DFT results

When the (101) face of Ca6FeN5 [Pbcm] is calculated with r²SCAN, the ionization potential is 1.8 eV.

We ran r²SCAN on the (001) face of PbGeO4 [I41/a] and found that its ionization potential is 8.2 eV.

We ran r²SCAN on the (110) surface of AgScO2 [Pna21] and found that its ionization potential is 5.7 eV.

We ran r²SCAN on the (100) face of BeSiS3 [P42/mcm] and found that its ionization potential is 6.5 eV.

We ran r²SCAN on the (100) surface of CsAuSi2Br6 [Pa-3] and found that its ionization potential is 6.4 eV.

When the (100) face of Cu4WO5 [I-4] is calculated with r2SCAN+U, the ionization potential is 5.0 eV.

When the (111) face of Ba2AuP [Fm-3m] is calculated with r2SCAN+rVV10, the ionization potential is 3.2 eV.

When the (0001) face of In6MoO12 [R-3] is calculated with r²SCAN, the ionization potential is 7.1 eV.